Simulation summary

Within r2SCAN, AgBC4P4 (P-43m) is found to have a formation energy of 0.94 eV atom⁻¹.
V5Mn6Ge (Cmmm) was studied in PBEsol, where its formation energy equals -0.34 eV atom⁻¹.
Within MACE-MPA-0 (machine-learned potential), Mo$_4$Ta$_5$Hf (P4/mmm) is found to have a formation energy of -0.13 eV atom⁻¹.
Within PBEsol, NiPt$_6$Co$_5$ (Immm) is found to have a formation energy of -0.08 eV atom⁻¹.
Within HSE06, Y3Si (Pnma) (remark: doubtful: it includes the strain energy of another functional's geometry) is found to have a formation energy of -0.51 eV atom⁻¹.
Within PBEsol, CoCuSn4 (R-3m) is found to have a formation energy of -0.08 eV atom⁻¹.
LaCd$_2$Mg$_2$Sr$_3$ (I4mm) was studied in r2SCAN, where its formation energy equals -0.20 eV atom⁻¹.
Within r2SCAN, In$_2$CuAgTeS$_3$ (Cm) is found to have a formation energy of -0.53 eV atom⁻¹.